Computed values

With PBEsol on HSE06 geometries, we obtain for Li on Ga's site next to interstitial Li in wurtzite GaN (P63mc) (charge 0, spin 1/2, about Cs symmetry, nucleus: Ga with 4 N at 1.93 to 1.96 Å, 1.94 Å from the atom with the most spin) an e²qQ/h for ⁶⁹Ga of 12.1 MHz and an integrated spin magnetization in the atom's Voronoi volume of -0.003 electrons.